formula & system & method & average formation energy per adsorbate at a coverage of 6.1 nm⁻², relative to gas-phase CH$_4$ and H$_2$ [eV] & average formation energy per adsorbate at a coverage of 7.0 nm⁻², relative to gas-phase CH$_4$ and H$_2$ [eV] \\
\hline
an adlayer of CHC on W(110) & 1.14 nm² cell & RPBE//rev-vdW-DF2 & 1.75 & 1.86 \\